Within DFT-r2SCAN, CaPdAl3 (space group Pnma) is found to have an average QTAIM atomic volume of Ca of 14.7 Å^3, an average QTAIM atomic volume of Pd of 34.0 Å^3 and an average QTAIM atomic volume of Al of 16.0 Å^3.